DFT results

r2SCAN+rVV10 gives CeI2Br6 (space group C2/c, #15) a hole mass (at 2° from the normal to the ab plane) of 2.1 m_e, a hole mass (at 2° from a) of 16 m_e and a hole mass (along b) of 17 m_e. r2SCAN gives Rb4PbO4 (space group P-1, #2) a hole mass (at 14° from b) of 7.2 m_e, a hole mass (at 16° from [1−11]) of 11 m_e and a hole mass (at 10° from [10−1]) of 16 m_e. r2SCAN gives indium orthoniobate (space group Cmmm, #65) a hole mass (along c) of 1.9 m_e, a hole mass (along a) of 2.0 m_e and a hole mass (along b) of 2.3 m_e. r2SCAN+rVV10 predicts that Cs2NdGdS4 (space group P-3m1, #164) has a hole mass (in the ab plane) of 1.2 m_e and a hole mass (along c) of 8.0 m_e. r2SCAN gives CsSrHgF6 (space group Imma, #74) a hole mass (along a) of 8.9 m_e and a hole mass (along c) of 8.9 m_e. r2SCAN+U gives CsCo(SO4)2 (space group P-1, #2) a hole mass (at 14° from a) of 5.2 m_e, a hole mass (at 7° from the normal to the ab plane) of 13 m_e and a hole mass (at 13° from the normal to the ac plane) of 23 m_e. r2SCAN+U gives MgCo2(PO4)2 (space group P21/c, #14) a hole mass (at 22° from the normal to the bc plane) of 23 m_e and a hole mass (along b) of 25 m_e. r2SCAN+rVV10 gives C14H28Li4O20 (space group P-1, #2) a hole mass (at 3° from a) of 6.5 m_e and a hole mass (at 9° from c) of 11 m_e. r2SCAN+rVV10 gives Na3GdI3Br3 (space group R3, #146) a hole mass (in the ab plane) of 1.5 m_e and a hole mass (along c) of 26 m_e. r2SCAN+rVV10 gives AgIn2SbTe2 (space group Cmc21, #36) a hole mass (along c) of 0.28 m_e, a hole mass (along b) of 0.92 m_e and a hole mass (along a) of 7.8 m_e. r2SCAN predicts that KLiBi2F8 (space group P-1, #2) has a hole mass (at 4° from a) of 2.8 m_e, a hole mass (at 10° from [011]) of 7.7 m_e and a hole mass (at 24° from b) of 16 m_e. r2SCAN+rVV10 predicts that C22H40N4 (space group P-1) has a hole mass (at 17° from [1−10]) of 14 m_e. r2SCAN+U+rVV10 gives Cs6Mn3Cl14 (space group P3, #143) a hole mass (in the ab plane) of 44 m_e and a hole mass (along c) of 18 m_e. r2SCAN gives ZnAs (space group Pbca) a hole mass (along c) of 0.19 m_e, a hole mass (along a) of 0.34 m_e and a hole mass (along b) of 0.65 m_e. r2SCAN gives K2ZnO2 (space group Ibam, #72) a hole mass (along b) of 3.1 m_e, a hole mass (along c) of 6.4 m_e and a hole mass (along a) of 12 m_e. r2SCAN+rVV10 predicts that Cs2Hg3Sn2S8 (space group P-1, #2) has a hole mass (at 6° from a) of 0.71 m_e, a hole mass (at 18° from the normal to the ac plane) of 3.1 m_e and a hole mass (at 19° from c) of 7.4 m_e. r2SCAN predicts that Li2GdTmF8 (space group I-4) has a hole mass (in the ab plane) of 22 m_e and a hole mass (along c) of 20 m_e. r2SCAN predicts that Ca2CuO2Cl (space group R-3m, #166) has a hole mass (in the ab plane) of 13 m_e. r2SCAN gives AuF4 (space group Fdd2, #43) a hole mass (along b) of 5.8 m_e, a hole mass (along a) of 7.9 m_e and a hole mass (along c) of 9.7 m_e. r2SCAN predicts that CaTi2O5 (space group Cmcm, #63) has a hole mass (along c) of 0.98 m_e, a hole mass (along b) of 4.2 m_e and a hole mass (along a) of 5.8 m_e. r2SCAN predicts that SrPb2UO8 (space group Cmmm, #65) has a hole mass (along b) of 0.45 m_e, a hole mass (along c) of 8.4 m_e and a hole mass (along a) of 14 m_e. r2SCAN predicts that CuMg2TeO6 (space group P1, #1) has a hole mass (at 25° from [1−11]) of 7.0 m_e, a hole mass (at 4° from a) of 18 m_e and a hole mass (at 16° from [1−1−1]) of 36 m_e. r2SCAN+rVV10 predicts that ZrS2Br12 (space group R-3m) has a hole mass (in the ab plane) of 2.8 m_e and a hole mass (along c) of 3.7 m_e. r2SCAN+rVV10 predicts that RbTl3I4 (space group Cmmm) has a hole mass (along c) of 0.42 m_e, a hole mass (along b) of 0.45 m_e and a hole mass (along a) of 0.45 m_e.